a free-standing HfO2 slab (parent phase: tetragonal P42/nmc, orientation: (100), cation layers: 16) (clean slab, indexed to a 3.6 × 3.6 × 5.2 Å bulk cell) was studied in r2SCAN+rVV10 (remark: not checked against measurements), where its average cation Bader charge in cation layer 7 from the surface (averaged over both surfaces) equals 2.67 e and its average cation Bader charge in cation layer 8 from the surface (averaged over both surfaces) equals 2.67 e.

a free-standing Hf0.5Zr0.5O2 slab (parent phase: non-polar orthorhombic Pbcn, orientation: (011), cation layers: 12) (Miller indices referred to a 4.9 × 5.7 × 5.2 Å cell, alternating Hf and Zr planes, clean surface) was studied in r2SCAN+rVV10 (remark: not checked against measurements), where its average cation Bader charge in cation layer 7 (counted from the surface with the higher vacuum level) equals 2.68 e, its average cation Bader charge in cation layer 8 (counted from the surface with the higher vacuum level) equals 2.68 e, its average cation Bader charge in cation layer 9 (counted from the surface with the higher vacuum level) equals 2.68 e, its average cation Bader charge in cation layer 10 (counted from the surface with the higher vacuum level) equals 2.68 e, its average cation Bader charge in cation layer 11 (counted from the surface with the higher vacuum level) equals 2.65 e and its average cation Bader charge in cation layer 12 (counted from the surface with the higher vacuum level) equals 2.57 e.